According to TM, neutral V_P in BaScP2O8 in P-3m1 (36 atoms/cell) has a density of states within about 0.4 eV of the Fermi energy of 0.561 states/eV per atom.